Simulation summary

r2SCAN+rVV10 run on rhombohedral Ge2AsTe (space group R-3m) finished: G = 31 GPa, Young modulus = 80 GPa
r2SCAN run on orthorhombic LiTiO2 (space group Pmc2_1) finished: G = 85 GPa, Young modulus = 210 GPa
HSE06 run on tetragonal GaTiTaO6 (space group P4_2nm) finished: net magnetic moment μ = 0.00 μ_B/atom
r2SCAN+rVV10 run on Se5S (space group P2/c), (001) surface finished: surface formation energy = 0.16 J/m²
r2SCAN run on hexagonal Sc2MoC2N (space group P6_3/mmc) finished: E_f = -1.02 eV per atom
r2SCAN+rVV10 run on hexagonal YRu3B2 (space group P6/mmm) finished: crystallographic density Dx = 8.82 g/cm³, formation energy ΔEcp relative to the most competing phases = -1 meV/atom, cohesive energy = 6.67 eV per atom, density of states at the Fermi level = 0.59 per eV per atom
r2SCAN run on HfZrO3S (space group P21/c), temperature: 300 finished: lattice thermal conductivity along the c axis at room temperature (BTE, r2SCAN) = 6.15 W/m·K
r2SCAN run on MgSnO2F2 (space group Pmma) finished: volume per atom = 11.7 Å3/atom
r2SCAN+U run on tetragonal Tl2CuO4 (space group I4_1/a) finished: net magnetic moment μ = 0.00 μ_B/atom
r2SCAN run on hexagonal LaSbSiO6 (space group P-6c2) finished: fully quasi-harmonic mean linear thermal expansivity at room temperature computed with r2SCAN = 4.2 10⁻⁶/K, absolute ratio of negative- to positive-Grüneisen mode contributions to thermal expansion at room temperature, calculated with r²SCAN = 3 %, r2SCAN lattice thermal conductivity to linear CTE ratio κL/α at room temperature = 3.06 MW/m
r2SCAN run on weberite-type Y3TaO7 (space group C222_1) finished: crystallographic density Dx = 6.35 g/cm³, formation energy ΔEcp relative to the most competing phases = -12 meV/atom, cohesive energy = 7.37 eV per atom
PBEsol run on monoclinic Sc4SbI5 (space group C2/m) finished: net magnetic moment μ = 0.00 μ_B/atom
r2SCAN+rVV10 run on Au2Al3 (space group P-3m1), (01-11) surface finished: surface formation energy = 0.99 J/m²
r2SCAN+rVV10 run on cubic SrF2 finished: crystallographic density Dx = 4.36 g/cm³, formation energy ΔEcp relative to the most competing phases = -860 meV/atom, cohesive energy = 5.52 eV per atom [experiment: density 4.24 g/cm³ (293 K), cohesive energy 5.29 eV per atom (fluorite)]
an optimally tuned hybrid (PBE-based) run on Na2ZnSiS4 (space group Pc) finished: tuned percentage of short-range HF exchange = 36.4 %, position variance ⟨r²⟩ − ⟨r⟩² of the tuning Wannier function = 1.91 Å²
PBEsol run on monoclinic Na7Au9S8 (001) (space group C2) (remark: may be polar) finished: surface formation energy = 0.46 J/m²
HSE06 run on trigonal Li5B3C11F2 (space group P3) finished: volume per atom = 12.2 Å3/atom
DD-RSH-CAM with spin-orbit coupling run on schiavinatoite (NbBO4) finished: computed smallest vertical gap relative to the band gap Eg, both from DD-RSH-CAM = 0.03 eV
r2SCAN run on orthorhombic SrGaAsTe (space group Cmc2_1) finished: high-frequency relative permittivity = 9.21, frequency of the lowest-lying optic mode at the zone centre = 40 1/cm, top of the phonon spectrum at Γ with the LO–TO correction applied = 250 1/cm, average frequency ω_avg of the polar lattice vibrations = 105 1/cm
HSE06 run on tetragonal ZnPt4S5 (space group I-4m2) finished: computed minimum direct band gap = 2.05 eV
DD-r2SCANH with spin-orbit coupling run on trigonal LaGeSbO6 (space group P312) finished: computed band gap = 6.87 eV
r2SCAN+rVV10 run on triclinic Ir2Te5 (space group P-1) finished: net magnetic moment μ = 0.00 μ_B/atom
r2SCAN+rVV10 run on MoTc (space group P-3m1), (01-12) surface finished: surface formation energy = 3.39 J/m²
r2SCAN run on Zn9Ga4Te11 (space group Pm), (110) surface finished: surface formation energy = 0.34 J/m²